First-principles data

Calculations on N_O (site 1 of 2) in potassium tantalum oxide KTaO3 (P4/mmm) ((001)-oriented, in-plane biaxial strain of -1%, 1 of 18 sites doped) with DFT-PBE yield a net magnetic moment of the simulation cell (spin only) of 1 μB and a largest single-site spin moment (m_max) of 0.448 μB. Calculations on Sr_Ba in barium manganese antimonide BaMn2Sb2 (I4/mmm) (1/5 substitution) with DFT-PBEsol (remark: doubtful) yield a net magnetic moment of the simulation cell (spin only) of 0.000 μB. With DFT (LDA), we obtain for neutral V_Sb (site 2 of 3) in a sheet of BiSb3Te6 (20-atom supercell) (remark: doubtful: the moment doesn't fit the electron count, so bands are partly filled on this k-mesh) a net magnetic moment of the simulation cell (spin only) of 0.778 μB and a largest single-site spin moment (m_max) of 0.101 μB. With mBJ, we obtain for Nb_W in double perovskite Sr2NiWO6 (I4/m) (1/4 substitution) a net magnetic moment of the simulation cell (spin only) of 7 μB and a largest single-site spin moment (m_max) of 1.743 μB. With DFT-PBE, we obtain for a neutral Zn vacancy (site 1 of 2) in MgZn4O5 (R-3m) (40-atom cell) a net magnetic moment of the simulation cell (spin only) of 1.965 μB and a largest single-site spin moment (m_max) of 0.176 μB. With DFT-r2SCAN, we obtain for neutral V_Mg (site 3 of 3) in magnesium zinc oxide Mg5ZnO6 (Cmmm) (24-atom supercell) a net magnetic moment of the simulation cell (spin only) of 2 μB and a largest single-site spin moment (m_max) of 0.240 μB. Calculations on Fe_W (next to 6 Se) in ordered WS0.5Se1.5 (P3m1) (with 25% iron) with DFT (LDA) (remark: doubtful: the moment doesn't fit the electron count, so bands are partly filled on this k-mesh) yield a net magnetic moment of the simulation cell (spin only) of 1.433 μB and a largest single-site spin moment (m_max) of 1.417 μB. Calculations on In_Pb (next to 6 Te) in Pb2MgSeTe2 (P3m1) (1/8 substitution) with DFT-PBE (remark: doubtful: the moment doesn't fit the electron count, so bands are partly filled on this k-mesh) yield a net magnetic moment of the simulation cell (spin only) of 0.831 μB and a largest single-site spin moment (m_max) of 0.187 μB. With DFT (LDA), we obtain for neutral W_S (site 1 of 3) in ordered WS1.5Se0.5 (P3m1) (24-atom supercell) a net magnetic moment of the simulation cell (spin only) of 1.977 μB and a largest single-site spin moment (m_max) of 1.103 μB. Calculations on neutral V_Si (site 7 of 9) in ordered Ge0.25Si0.75 (P3m1) (48-atom supercell) with DFT-PBEsol (remark: doubtful) yield a net magnetic moment of the simulation cell (spin only) of 0.223 μB and a largest single-site spin moment (m_max) of 0.012 μB. Calculations on neutral V_Hf in rutile HfO2 (24-atom supercell) with WC yield a net magnetic moment of the simulation cell (spin only) of 3.948 μB and a largest single-site spin moment (m_max) of 0.457 μB. Calculations on a neutral Cd-on-S antisite in CdZnSSe (P3m1) (36-atom cell) with PBE+D3(BJ) (remark: doubtful) yield a net magnetic moment of the simulation cell (spin only) of 0.157 μB and a largest single-site spin moment (m_max) of 0.028 μB.